Computed values

HfZrTiS₆ (Cm) | HSE06+D3(BJ) (remark: doubtful: the cell and its end members may not have kept one structure) | energy relative to the composition-weighted average of HfZr₂S₆ and HfTi₂S₆ in their C2/m forms: 9.935 meV atom⁻¹